r2SCAN run on HfTiZnN (P2/m), 1:1 superlattice finished: electronic density of states near the Fermi level (within about 0.4 eV) = 0.450 states/eV per atom
HSE06 run on NbPd3 (Pmmn) finished: electronic density of states near the Fermi level (within about 0.4 eV) = 0.416 states/eV per atom
HSE12s run on YSiGe (P6/mmm), 2 + 2 superlattice finished: electronic density of states near the Fermi level (within about 0.4 eV) = 0.452 states/eV per atom
WC run on Hf4In (Immm) finished: electronic density of states near the Fermi level (within about 0.4 eV) = 1.056 states/eV per atom